First-principles data

Q: What does DFT (r2SCAN) give for BaInMg (C2/m, No. 12)?
A: The reflectivity (450 nm) is 55 %, the reflectivity (550 nm) is 54 %, the reflectivity (633 nm) is 54 % and the reflectivity (650 nm) is 54 %.

Q: What does DFT (r2SCAN) give for AgNi₄Ta (F4̄3m, No. 216)?
A: The reflectivity (450 nm) is 55 %, the reflectivity (550 nm) is 53 %, the reflectivity (633 nm) is 63 % and the reflectivity (650 nm) is 64 %.

Q: What does DFT (r2SCAN) give for Pr₃Pt₃Sb₄ (I4̄3d, No. 220)?
A: The reflectivity (450 nm) is 41 %, the reflectivity (550 nm) is 43 %, the reflectivity (633 nm) is 38 % and the reflectivity (650 nm) is 37 %.

Task: estimate the DFT (r2SCAN) result for Pd2AuAl2 (P4/mbm).
Answer: reflectivity (450 nm) 53 %, reflectivity (550 nm) 50 %, reflectivity (633 nm) 43 % and reflectivity (650 nm) 42 %

Q: What does r2SCAN+rVV10 give for As₂PSb (Pm, No. 6)?
A: The reflectivity (450 nm) is 53 %, the reflectivity (550 nm) is 49 %, the reflectivity (633 nm) is 50 % and the reflectivity (650 nm) is 49 %.

Q: What does DFT (r2SCAN) give for TiV5Mo2 (I4/mmm)?
A: The reflectivity (450 nm) is 52 %, the reflectivity (550 nm) is 55 %, the reflectivity (633 nm) is 56 % and the reflectivity (650 nm) is 57 %.

Q: What does DFT (r2SCAN) give for Cu₇Zn₁₆Zr₆ (Fm3̄m, No. 225)?
A: The reflectivity (450 nm) is 49 %, the reflectivity (550 nm) is 57 %, the reflectivity (633 nm) is 58 % and the reflectivity (650 nm) is 58 %.

Task: estimate the DFT (r2SCAN) result for As₂HfNi₇ (I4/mmm, No. 139).
Answer: reflectivity (450 nm) 54 %, reflectivity (550 nm) 58 %, reflectivity (633 nm) 61 % and reflectivity (650 nm) 62 %

Q: What does DFT (r2SCAN) give for Ca₆In₅ (Immm, No. 71)?
A: The reflectivity (450 nm) is 52 %, the reflectivity (550 nm) is 48 %, the reflectivity (633 nm) is 53 % and the reflectivity (650 nm) is 55 %.

Task: estimate the DFT (r2SCAN) result for Mo₂SnTi (Ama2, No. 40).
Answer: reflectivity (450 nm) 59 %, reflectivity (550 nm) 57 %, reflectivity (633 nm) 58 % and reflectivity (650 nm) 58 %

Task: estimate the DFT (r2SCAN) result for AlNi₂Ti₂ (P4₂/mnm, No. 136).
Answer: reflectivity (450 nm) 58 %, reflectivity (550 nm) 59 %, reflectivity (633 nm) 62 % and reflectivity (650 nm) 62 %

Q: What does r2SCAN+rVV10 give for Hf₅P₂Te₄ (R3̄m, No. 166)?
A: The reflectivity (450 nm) is 45 %, the reflectivity (550 nm) is 44 %, the reflectivity (633 nm) is 49 % and the reflectivity (650 nm) is 49 %.

Task: estimate the DFT (r2SCAN) result for Ag₆Al₄Sr (P6̄m2, No. 187).
Answer: reflectivity (450 nm) 64 %, reflectivity (550 nm) 66 %, reflectivity (633 nm) 71 % and reflectivity (650 nm) 72 %

Task: estimate the DFT (r2SCAN) result for Au₂Ga₃Ti₃ (Immm, No. 71).
Answer: reflectivity (450 nm) 53 %, reflectivity (550 nm) 53 %, reflectivity (633 nm) 53 % and reflectivity (650 nm) 53 %

Q: What does DFT (r2SCAN) give for Al3TiN4 (Pm-3m)?
A: The reflectivity (450 nm) is 12 %, the reflectivity (550 nm) is 4 %, the reflectivity (633 nm) is 2 % and the reflectivity (650 nm) is 9 %.

Q: What does DFT (r2SCAN) give for CsTlPb (Cm)?
A: The reflectivity (450 nm) is 43 %, the reflectivity (550 nm) is 46 %, the reflectivity (633 nm) is 45 % and the reflectivity (650 nm) is 44 %.

Q: What does DFT (r2SCAN) give for Sc5CP2 (Pbam)?
A: The reflectivity (450 nm) is 39 %, the reflectivity (550 nm) is 28 %, the reflectivity (633 nm) is 35 % and the reflectivity (650 nm) is 37 %.

Q: What does DFT (r2SCAN) give for TiPt4Zn2Ga (P4/mmm)?
A: The reflectivity (450 nm) is 54 %, the reflectivity (550 nm) is 50 %, the reflectivity (633 nm) is 50 % and the reflectivity (650 nm) is 50 %.

Q: What does r2SCAN+rVV10 give for La₃PTe₂ (Immm, No. 71)?
A: The reflectivity (450 nm) is 26 %, the reflectivity (550 nm) is 21 %, the reflectivity (633 nm) is 15 % and the reflectivity (650 nm) is 14 %.

Task: estimate the DFT (r2SCAN) result for NiTi₂ (I4/mcm, No. 140).
Answer: reflectivity (450 nm) 51 %, reflectivity (550 nm) 54 %, reflectivity (633 nm) 56 % and reflectivity (650 nm) 56 %

Q: What does DFT (r2SCAN) give for AcPaPt2Ge2 (P-3m1)?
A: The reflectivity (450 nm) is 41 %, the reflectivity (550 nm) is 46 %, the reflectivity (633 nm) is 53 % and the reflectivity (650 nm) is 52 %.

Q: What does DFT (r2SCAN) give for GeIrLaP (P4/nmm, No. 129)?
A: The reflectivity (450 nm) is 44 %, the reflectivity (550 nm) is 43 %, the reflectivity (633 nm) is 39 % and the reflectivity (650 nm) is 39 %.

Task: estimate the DFT (r2SCAN) result for Al₅SrZn₇ (Imm2, No. 44).
Answer: reflectivity (450 nm) 77 %, reflectivity (550 nm) 76 %, reflectivity (633 nm) 77 % and reflectivity (650 nm) 77 %

Q: What does DFT (r2SCAN) give for Cd₃O₄Tl (Pmn2₁, No. 31)?
A: The reflectivity (450 nm) is 18 %, the reflectivity (550 nm) is 9 %, the reflectivity (633 nm) is 14 % and the reflectivity (650 nm) is 15 %.

Q: What does DFT (r2SCAN) give for La2NiCu3Ga4 (P-4m2)?
A: The reflectivity (450 nm) is 50 %, the reflectivity (550 nm) is 56 %, the reflectivity (633 nm) is 56 % and the reflectivity (650 nm) is 57 %.

Q: What does DFT (r2SCAN) give for Y2CuZn2 (C2/m)?
A: The reflectivity (450 nm) is 46 %, the reflectivity (550 nm) is 57 %, the reflectivity (633 nm) is 62 % and the reflectivity (650 nm) is 63 %.

Task: estimate the DFT (r2SCAN) result for Co₂NiSe₄ (Fd3̄m, No. 227).
Answer: reflectivity (450 nm) 47 %, reflectivity (550 nm) 52 %, reflectivity (633 nm) 54 % and reflectivity (650 nm) 54 %

Q: What does DFT (r2SCAN) give for AgHfZn (P6̄m2, No. 187)?
A: The reflectivity (450 nm) is 55 %, the reflectivity (550 nm) is 62 %, the reflectivity (633 nm) is 66 % and the reflectivity (650 nm) is 66 %.

Q: What does DFT (r2SCAN) give for ZrGa3 (I4/mmm)?
A: The reflectivity (450 nm) is 60 %, the reflectivity (550 nm) is 56 %, the reflectivity (633 nm) is 51 % and the reflectivity (650 nm) is 51 %.

Q: What does DFT (r2SCAN) give for AuS₂Sc₄ (Cmcm, No. 63)?
A: The reflectivity (450 nm) is 38 %, the reflectivity (550 nm) is 43 %, the reflectivity (633 nm) is 47 % and the reflectivity (650 nm) is 49 %.

Task: estimate the DFT (r2SCAN) result for Au₇Zn₃ (C2/m, No. 12).
Answer: reflectivity (450 nm) 55 %, reflectivity (550 nm) 67 %, reflectivity (633 nm) 78 % and reflectivity (650 nm) 81 %

Q: What does DFT (r2SCAN) give for Al₂CoFeIr₂V₂ (P4̄m2, No. 115)?
A: The reflectivity (450 nm) is 58 %, the reflectivity (550 nm) is 49 %, the reflectivity (633 nm) is 49 % and the reflectivity (650 nm) is 49 %.